Simulation summary

* CoPtAl2 (P4/mmm): r²SCAN total magnetic moment per atom 0.22 μB per atom